First-principles data

SG4 run on ZrHf2Al4C6 [R-3m], V_Zr^{0} defect, 52-atom supercell, elemental reference states (remark: doubtful: it includes the strain energy of another functional's geometry) finished: ΔE_f = 10.09 eV
DFT-PBEsol run on TaTi5N6 [C2/m], (010) face, film 9.0 angstroms in thickness finished: N(E) within ~0.2 eV of E_F = 0.408 states/eV per atom
HISS run on K2UF6 [P-62m], (10-10) surface, 22.7 Å film finished: total magnetic moment per atom = 0.22 μB/atom
DFT-PBEsol run on AgBGeO4 [I-4], (100) face, film 9.7 angstroms in thickness finished: electron affinity (EA) = 4.04 eV